DFT results

At the r²SCAN level, a neutral V_Ta center in Ta₁₄AuS₂ in No. 148 (site 18f at 0.03 0.76 0.12, Ta-rich) shows a defect formation enthalpy ΔHf of 2.43 eV.
At the r²SCAN level, a neutral Vac_V center in NbVP in No. 62 (V-rich) shows a defect formation enthalpy ΔHf of 1.40 eV.
According to r²SCAN, a neutral V_W center in Gd₂WO₆ in No. 19 (W-rich) has a defect formation enthalpy ΔHf of 14.75 eV.
According to r²SCAN, a neutral V_Zn center in Zn₅TeSe₄ in No. 119 (site 4e at 0 0 0.19, Zn-rich) has a defect formation enthalpy ΔHf of 2.75 eV.